Crystal & Symmetry & Functional & Result \\
\hline
Sc3AsTe2 & C2/c & r2SCAN meta-GGA & electron occupation of the 3d subshell per scandium atom 1.9; occupied Sc 3d band center relative to the Fermi level -2.85 eV; electron occupation of the 4s subshell per arsenic atom 1.6; occupied As 4s band center relative to the Fermi level -11.60 eV; electron occupation of the 4p subshell per arsenic atom 4.1; occupied As 4p band center relative to the Fermi level -3.49 eV \\
Ce(IO3)2F2 & Pna2_1 & r²SCAN+SOC & r2SCAN+SOC band gap 1.46 eV \\
Cs6AgI5 & C2/m & r²SCAN+rVV10 & average volume per atom 55.9 Å^3/atom \\
Nb6RhAl & Pm-3 & r2SCAN meta-GGA & formation energy from the elements -0.29 eV atom⁻¹ \\
Cs3PtO2 & Pnnm & r²SCAN+rVV10 & separation of the two highest valence bands in the VBM spin channel 0.00 eV \\
ZrV2Te6 & C2/m & r²SCAN+rVV10 & modulus of the vanadium nuclear quadrupole coupling e²Qq/h 5.48 MHz; highest ν_NQR(V) 1.08 MHz \\
hambergite (Be2(BO3)(OH)) & - & r2SCAN meta-GGA & modulus of the boron nuclear quadrupole coupling e²Qq/h 2.54 MHz; highest ν_NQR(B) 1.27 MHz \\
Nb4GaC2As & P-6m2 & r2SCAN meta-GGA & average imaginary part of the interband relative permittivity (800–2500 nm) 36 \\